First-principles data

Task: estimate the DFT-PBEsol result for CsRbH₂ (P4/mmm, No. 123) (-1.2% biaxial strain parallel to (110)).
Answer: static relative permittivity 13

Task: estimate the DFT-PBEsol result for rock-salt BaS (Fm-3m) (+2.4% biaxial strain in the (111) plane, other dimensions held).
Answer: static relative permittivity 16
Experimentally, unstrained BaS (Fm-3m) has a static permittivity of 11.3.

Q: What does r2SCAN+D4 give for Mg4CdZnS6 (P2/m)?
A: The static relative permittivity is 25.

Q: What does DFT-PBEsol give for anatase TiO2 (I41/amd) (-2% biaxial strain in the (001) plane)?
A: The static relative permittivity is 36.
Experiment gives unstrained TiO2 (anatase, I41/amd) a static permittivity of 31 (298 K, at 1 MHz).

Task: estimate the DFT-PBEsol result for Cd₆TeS₅ (P31m, No. 157) (remark: doubtful).
Answer: static relative permittivity 10

Q: What does DFT-PBEsol give for GaAsO4 (P21/c) (remark: doubtful)?
A: The static relative permittivity is 16.

Q: What does DFT-PBEsol give for CsKCa2Sb2 (P4mm)?
A: The static relative permittivity is 13.

Q: What does DFT-PBEsol give for MgIn₂SiO₆ (R3̄, No. 148)?
A: The static relative permittivity is 22.

Q: What does DFT-PBEsol give for RbNCO (R3m) (on the lattice of KNCO)?
A: The static relative permittivity is 4.

Task: estimate the DFT-PBEsol result for Zn₃SeTe₂ (I4̄m2, No. 119) (remark: doubtful).
Answer: static relative permittivity 11

Task: estimate the DFT-PBEsol result for ZnAl₄As₄S (R3m, No. 160).
Answer: static relative permittivity 11

Task: estimate the DFT-PBEsol result for hexagonal La2O3 (P-3m1).
Answer: static relative permittivity 26
Experimentally, it has a static permittivity of 30 (approximate).

Task: estimate the DFT-PBEsol result for La₂SiO₅ (C2/c, No. 15) (+1.5% biaxial strain parallel to (001)).
Answer: static relative permittivity 13

Task: estimate the DFT-PBEsol result for CdGeO₃ (R3̄c, No. 167) (under an applied pressure of 5 GPa).
Answer: static relative permittivity 34

Q: What does DFT-PBEsol give for TiSiC2 (P63mc) (+1.2% shear strain between [0001] and [11-20]) (remark: doubtful)?
A: The static relative permittivity is 24.

Task: estimate the DFT-PBEsol result for CsHBr2 (I4/mcm).
Answer: static relative permittivity 7